{"compound": "MoNi3", "space_group": "Pm-3m", "method": "r2SCAN meta-GGA", "density of states within about 0.4 eV of the Fermi level [states/eV per atom]": 1.071, "spin polarisation near the Fermi level [%]": 53.11, "largest spin moment on one atom [μB]": 1.054}